Simulation summary

| Formula | Space group | Method | Result |
|---|---|---|---|
| In4PTe3 | Pm-3m | r2SCAN | formation energy per atom -0.23 eV per atom |
| ZrMo2N | P4/nmm, No. 129 | r2SCAN | density ρ 8.812 g/cc; ⟨d_NN⟩ 2.339 angstrom; unit cell dimension a 3.189 angstrom; cell parameter along the c axis 11.01 angstrom; average distance from the Mo site to the atoms in its nearest-neighbour shell 2.678 angstrom |